Calculated properties

According to r2SCAN, NiFe2MgC in No. 123 has a nearest-neighbour Fe–C distance of 1.93 Å, a nearest-neighbour Ni–C distance of 1.93 Å and a nearest-neighbour Mg–Ni distance of 2.73 Å. According to r2SCAN, InMg2Y8 in No. 12 has a nearest-neighbour Y–Mg distance of 3.20 Å and a nearest-neighbour Y–In distance of 3.24 Å. According to r2SCAN, Ni2Y2Ge in No. 15 has a shortest Ni–Ni bond length of 2.46 Å, a nearest-neighbour Ni–Ge distance of 2.50 Å and a nearest-neighbour Y–Ni distance of 2.85 Å. At the r2SCAN+U level, MoMgAc2O6 in No. 2 shows a nearest-neighbour Mo–O distance of 2.01 Å, a nearest-neighbour Mg–O distance of 2.06 Å and a nearest-neighbour Ac–O distance of 2.53 Å. According to r2SCAN, In2RuNiLa6 in No. 148 has a nearest-neighbour La–Ni distance of 2.75 Å, a nearest-neighbour La–Ru distance of 2.75 Å and a nearest-neighbour La–In distance of 3.39 Å. According to r2SCAN, Li6NaRbSi2O8 in No. 12 has a nearest-neighbour Si–O distance of 1.64 Å, a nearest-neighbour Li–O distance of 1.88 Å, a nearest-neighbour Na–O distance of 2.52 Å and a nearest-neighbour Rb–O distance of 2.92 Å. At the r2SCAN level, Co2ZrHfH6 in No. 38 shows a nearest-neighbour Co–H distance of 1.62 Å, a nearest-neighbour Hf–H distance of 2.12 Å and a nearest-neighbour Zr–H distance of 2.13 Å. According to r2SCAN, HfTi2Ni3PdAs4 in Pm has a nearest-neighbour Ni–As distance of 2.32 Å, a nearest-neighbour Pd–As distance of 2.47 Å, a nearest-neighbour Ti–As distance of 2.48 Å and a nearest-neighbour Hf–As distance of 2.66 Å. At the r2SCAN+rVV10 level, BiRhTh in No. 216 shows a nearest-neighbour Rh–Bi distance of 2.93 Å and a nearest-neighbour Th–Rh distance of 2.93 Å. According to r2SCAN, InPt6Rh in No. 12 has a shortest Pt–Pt bond length of 2.76 Å, a nearest-neighbour Rh–Pt distance of 2.76 Å and a nearest-neighbour Pt–In distance of 2.82 Å. According to r2SCAN+rVV10, aluminum tribromide in No. 14 has a nearest-neighbour Al–Br distance of 2.24 Å. At the r2SCAN+rVV10 level, CaLa2Se4 in Fd-3m shows a nearest-neighbour Ca–Se distance of 2.85 Å and a nearest-neighbour La–Se distance of 3.01 Å.